InRh₃Te₂S₃ in P2₁2₁2₁, (010) surface plane by r2SCAN+rVV10 → work function φ 4.66 eV
Cu₃Al in I4/mmm, (112) surface plane by r²SCAN → work function φ 4.88 eV
ScTi₅N₄ in C2/m, (102̄) surface plane by r²SCAN → work function φ 3.21 eV
Heusler Ru2HfSn in Fm-3m, (100) surface by r²SCAN → work function φ 3.48 eV
Ti2CoNiSb2 in P-4m2, (113) surface, no spin by r²SCAN → work function φ 4.23 eV
Ni₄Cd₂Ga₃ in I4/mmm, (001) surface plane, no spin by r²SCAN → work function φ 3.99 eV
Co₃Si in Fm3̄m, (311) surface plane by r²SCAN → work function φ 4.43 eV
Ta2WS6 in P63/mcm, (0001) surface by r²SCAN → work function φ 6.08 eV
CdZn2Sn3N6 in I-4, (100) surface by r2SCAN+rVV10 → work function φ 4.62 eV
Au₂Ti₇N₆ in P3̄m1, (0001) surface plane by r²SCAN → work function φ 4.27 eV
TaOsIr in Pnma, (101) surface by r²SCAN → work function φ 4.31 eV
Ta₄WGeB₂ in I4/mcm, (001) surface plane by r²SCAN → work function φ 4.50 eV
A15 Mo₃Ge, (310) surface plane by r²SCAN → work function φ 4.35 eV
Sr₃Ni₃GeP₂ in Cmc2₁, (100) surface plane, no spin by r²SCAN → work function φ 1.41 eV
CoGa₄ in R3̄m, (112̄3) surface plane, no spin by r²SCAN → work function φ 4.39 eV
La₃InB in Pm3̄m, (110) surface plane by r²SCAN → work function φ 2.26 eV
VNi₁₂CuZn₂ in P4/mmm, (112) surface plane by r²SCAN → work function φ 4.61 eV
Ti₃C₂Bi in P6₃/mmc, (0001) surface plane by r²SCAN → work function φ 4.79 eV
BiAlS₂ in P2/c, (001) surface plane by r²SCAN → work function φ 4.63 eV
W₂FeB₂ in Immm, (211) surface plane by r²SCAN → work function φ 4.94 eV
HgSc₂Hf₂N₃ in P6₃/mmc, (101̄0) surface plane by LDA → work function φ 3.82 eV
W4Mo in I4/mmm, (103) surface by r²SCAN → work function φ 4.21 eV
Hf₄AgHg in P4/mmm, (103) surface plane by r2SCAN+rVV10 → work function φ 4.35 eV
Hf₂Zr₆N in P3̄m1, (101̄3) surface plane by r²SCAN → work function φ 3.82 eV